Simulation summary

Au [Fm-3m], -1.5% (111) biaxial strain / DFT-LDA / resistivity times mean free path, ρλ (in the basal plane): 8.152 10⁻¹⁶ Ω m² / resistivity times mean free path, ρλ (along c): 8.376 10⁻¹⁶ Ω m² / mean in-plane stress, positive in tension: -3.288 GPa